Calculated properties

Task: estimate the DD-r2SCAN result for a nearest-neighbor Cd(Ga)–Mg(Ga) pair in GaN (net spin 1 μB at charge -1 and 0 μB at charge -2) (remark: the pair isn't bound at some charges; such values missed their lab check).
Answer: vertical emission energy for radiative electron capture at charge state -1 1.72 eV, vertical optical transition energy for electron ionization at q = -2 2.75 eV, vertical PL energy, valence band hole captured by the defect at q = -2 0.94 eV and E_abs for hole photoemission to the valence band from q = -1 (vertical) 1.97 eV

Task: estimate the r2SCAN result for an O atom (bonded to 3 Ga; 2.08 Å from the defect) at interstitial H (charge -1; as a hydroxyl; nearest metals Ga at 2.4 Å, Ga at 2.4 Å, Ga at 2.9 Å, Ga at 3.3 Å and Ga at 3.4 Å) in Ga₂O₃ (amorphous) (remark: not checked against measurements; a learned potential made the glass; metals trap two of the electrons; includes a lasting rearrangement of the glass; without the cell's charged background, about 0.2 eV higher per unit of positive charge; with the core hole its sign may differ).
Answer: initial-state oxygen 1s core-electron binding energy minus its mean value in the film without defects 0.38 eV and defect-induced initial-state shift in the O 1s binding energy of the same atom 0.12 eV

Q: What does ωB97X-D3(BJ) give for the gas-phase ligand-exchange TS for TaH₂(CH₃)Cl₂ + SiH₄ → TaH₃Cl₂ + SiH₃CH₃ (singlet path)?
A: The Si-C distance (forming bond) is 2.03 Å and the Mayer's bond order for the nascent silicon-carbon bond is 0.77.

Q: What does r2SCAN+rVV10 give for wurtzite GaN with Cr on 4.17% of the cation sites (stress-free, one quasi-random Ga46Cr2N48 cell)?
A: The effective CN of Ga is 4.0, the mean bond length around Ga is 1.944 Å, the effective CN of Cr is 4.0, the mean bond length around Cr is 1.966 Å, the effective CN of N is 4.0 and the mean bond length around N is 1.945 Å.

Task: estimate the B3LYP-D4/C-PCM result for the intermediate in the aqueous oxidation of the Si-Si bond of Si(OH)3-SiH2OH (a cluster model of silicon) by peracetic acid (3 further explicit waters, etchant at 1 mol/L, multistep oxidation; at this point: with the bond whole).
Answer: distance between the central Si and the leaving Si 2.346 Å

Task: estimate the LAK on r2SCAN geometries result for a Ga atom (bonded to 4 O; 2.48 Å from the defect) at interstitial H (charge +1; as a hydroxyl; nearest metals Ga at 2.3 Å, Ga at 2.5 Å, Zn at 2.6 Å, Ga at 2.6 Å and Zn at 3.1 Å) in amorphous Ga-Zn oxide (Ga:Zn = 5:1) (remark: such values missed their lab check; a learned potential made the glass).
Answer: ⁷¹Ga quadrupolar coupling constant C_Q -11.1 MHz

Task: estimate the r2SCAN with semicore states result for an O atom (bonded to 1 In and 3 Zn at 1.96 to 2.19 Å) in a-InZnO (In:Zn = 1:2) (defect-free, quenched sample 6) (remark: such values missed their lab check; a learned potential made the glass).
Answer: ¹⁷O QCC (C_Q) -2.02 MHz

Task: estimate the rev-vdW-DF2 result for the band of the O-H stretch of weakly hydrogen-bonded OH bonded to Si (the higher in wavenumber of 2 such; one mode per cell) at the reacting site after the step O-Ru(C5H5)* + H2O + H2O → O-Ru(OH)* + CpH + H2O (earlier: RuCp2 binds at O-H and loses Cp as CpH) on hydroxylated (101) face of α-cristobalite SiO₂ with 4.9 OH nm⁻² present as single silanols (1.6 nm² cell) (remark: the product may have lower forms).
Answer: average length of the stretching bonds 0.978 Å

Task: estimate the PBEsol result for the band of the O-C stretch of CH3 bonded to O (one mode per cell) at the reacting site before the step OMe* + H* → MeOH (earlier: MeOH dissociates at a bond to H) on bare Mo(110) (1.1 nm² cell).
Answer: average length of the stretching bonds 1.435 Å

Q: What does one-shot HSE06 on r2SCAN+rVV10 orbitals and geometries give for a free-standing (011) film of 8 cation layers cut from polar orthorhombic (Pca21) Hf0.5Zr0.5O2 (polar axis c, Hf and Zr in alternate planes, bare) (remark: this method missed its lab check; it may have no barrier to the lower form; only metastable; the k-mesh can miss a band edge)?
A: The bulk-referenced IP on the positive side of the polarization is 6.13 eV and the ionisation energy I from bulk Ev at the surface with negative bound charge is 7.87 eV.

Task: estimate the HSE06 result for N on O's site next to Sn on In's site in bixbyite In2O3 (space group Ia-3) (in its lowest form at each charge) (remark: the pair may not be bound; the supercell may bias an open shell's anisotropy; its two charges lie on unlike sites or axes; not checked against measurements).
Answer: defect level E(+2/+1) − Ev, hydrostatic strain with ΔV/V₀ = -1.5% 1.161 eV, defect level E(+2/+1) − Ev, hydrostatic strain with ΔV/V₀ = +1.5% 1.199 eV, (+2/+1) transition level above the valence band maximum under -2% biaxial (001) in-plane strain, for the lowest-energy orientation 1.300 eV, (+2/+1) transition level above the valence band maximum under +2% biaxial (001) in-plane strain, for the lowest-energy orientation 1.316 eV, CTL (+2/+1) from the valence band edge at -1% strain, [110] uniaxial loading, most favourable orientation 1.235 eV and CTL (+2/+1) from the valence band edge at +1% strain, [110] uniaxial loading, most favourable orientation 1.226 eV

Task: estimate the PBE0-D3(BJ)/SMD//B3LYP-D4 with no outer waters result for the formation of [Ce(C₂H₄NO₂)(H₂O)₆]²⁺ and 2 H₂O from [Ce(H₂O)₈]³⁺ and C₂H₄NO₂⁻ in aqueous solution (ligand, in any protonation state: acetohydroxamate) (remark: the same calculation in ωB97M-V/SMD missed its lab check; the method's mean absolute error on like measurements is 10.0 log units).
Answer: log10 of the association constant at 25 °C 15.4

Task: estimate the r2SCAN result for a near-interface oxygen interstitial in Al₂O₃/4H-SiC(0001) (5.0 Å into the 4H-SiC from interface 2, the C face, (000-1), of 4H-SiC against Al2O3, bonded to 1 C + 2 Si at charge +2, bonded to 3 Si at charge -2) (remark: one site in one model; shallow levels aren't counted; involves a charge that breaks a bond of the interface's own).
Answer: stable charge state at the VBM of 4H-SiC 0.00 e and thermodynamically stable charge state with the Fermi level at the 4H-SiC CBM -1 e

Task: estimate the r2SCAN result for interstitial F at the perfect 60° dislocation in Si (space group Fd-3m) (Burgers vector 1/2⟨110⟩, line along ⟨110⟩, glide plane (111), core structure: glide set, with a 5/7 ring and its core atoms paired along the line, one defect per 15.4 Å of line) (remark: not checked against measurements).
Answer: bulk defect level (+1/-1) above Ev 0.56 eV

Q: What does r2SCAN+rVV10 give for one H2 molecule in amorphous phase of As₂Se₃ (at one cell's lowest site, centred 3 Å from the nearest atom of the undisturbed glass, closest contact H to Se 3.00 Å, at rest) (remark: a learned potential made the glass)?
A: The QTAIM charge of the molecule is -0.02 e, the bond length of the molecule is 0.749 Å, the largest atomic displacement u_max (glass atoms only) is 0.10 Å and the glass strain energy is 0.01 eV.

Task: estimate the DD-r2SCAN result for a nearest-neighbor Sc(Mg)–Sc(Mg) pair in MgO (in its lowest form at each charge) (remark: the supercell may bias an open shell's anisotropy; not checked against measurements).
Answer: (dE_f/dε_∥)_min over orientations, (001) biaxial strain, tension positive, q = 0 -181 meV/%, upper bound over defect orientations of the formation energy change per unit tensile biaxial strain in the (001) plane, defect charge 0 -170 meV/%, strain sensitivity of the defect formation energy under [110] uniaxial tensile stress, signed minimum over orientations (q = 0) -127 meV/% and maximum ∂E_form/∂ε over orientations, uniaxial tension along [110] with lateral relaxation, charge state 0 -33 meV/%

Task: estimate the PBE0-D3(BJ)//ωB97X-D3(BJ) result for TiF₄ + BBr₃ → TiBrF₃ + BBr₂F (gas-phase ligand exchange) (remark: not checked against measurements).
Answer: enthalpy change of the reaction at 298 K -38.9 kJ/mol

Q: What does HSE06 on r2SCAN geometries give for a Ga atom (with a share of the trapped electrons; neighbours O at 1.82, 1.90 and 2.00 Å; nearest metal Zn at 2.39 Å; 1.39 Å from the defect) at an O vacancy (charge 0; the missing O was bonded to 2 Ga and 1 Zn; nearest metals Ga at 1.4 Å, Zn at 1.8 Å, Ga at 2.0 Å, Zn at 3.1 Å and Zn at 3.2 Å) in amorphous Ga-Zn oxide (Ga:Zn = 1:1) (remark: such values missed their lab check; a learned potential made the glass)?
A: The ⁷¹Ga quadrupolar coupling constant C_Q is -34.6 MHz and the ηQ is 0.46.

Q: What does ωB97X-D3(BJ) give for the transition state of the gas-phase ligand exchange SiH2I2 + Al(C2H5)3 → SiH2ICH2CH3 + Al(C2H5)2I (singlet path)?
A: The magnitude of the imaginary vibrational frequency is 99 cm^-1, the additional inter-reactant Si–Al bond distance is 2.80 Å, the bond order (Mayer) of the additional Si···Al bonding interaction between the reactants is 0.17 and the Hirshfeld group charge Q of the atoms originating from the first reactant is -0.07 e.

Task: estimate the ωB97M-V//ωB97X-D3(BJ) result for the gas-phase dissociation PtMe3(NH2)⁻ → PtMe3 + NH2⁻ (remark: not checked against measurements).
Answer: dissociation energy D_0 3.42 eV

Task: estimate the rev-vdW-DF2 on r2SCAN+rVV10 geometries result for the reaction Si-H + HCl → Si-Cl + H2 of one molecule with one Si-H bond in Si-rich a-SiN:H with 13 at.% H (Si₅₂N₅₆H₁₆ model) (mean over 3 typical bonds) (remark: barely checked against measurements; the glass is a bond-switching model; probably about 0.2 eV too low, to judge by coupled cluster on molecules; many such bonds gave no path; at some sites a higher saddle may lie on the way).
Answer: energy of the transition state with respect to the separated reactants (free molecule and glass) 1.33 eV and E_act with respect to the molecule's most favorable state next to the bond 1.33 eV

Task: estimate the RPBE result for a Sn adatom on Zr(0001) (remark: the same calculation in r2SCAN+rVV10 missed its lab check on metal adatoms; the program warned about an electronic state; the slab's magnetism may be an artefact).
Answer: adsorption energy referenced to the isolated gas-phase atom (negative if bound) -3.622 eV

Q: What does HSE06 ΔSCF on r2SCAN+rVV10 geometries give for a Cl atom (in CH3AlCl; bonded to Al, and to Zr of the surface) of the adsorbed product of the step O-H* + AlMe2Cl → O-AlMeCl* + CH4 on hydroxylated monoclinic ZrO2(-111), with 4.5 bridging OH per nm² (coverage 0.75 per nm²) (remark: its lab check passed, but had no case like this; the product may have lower forms)?
A: The Cl 2p3/2 binding energy (referenced to the vacuum level of the adsorbate-free surface, calibrated to one measured line) is 204.01 eV.

Q: What does HSE06 give for gallium substituting for tin in a free-standing black-phosphorus-like puckered SnSe monolayer (remark: a lower bound, as the guest's own compounds aren't counted; not checked against measurements)?
A: The Sn-rich formation energy for charge state q = 0, with gallium supplied from solid Ga is 0.47 eV and the Se-rich formation energy for charge state q = 0, with gallium supplied from solid Ga is -0.31 eV.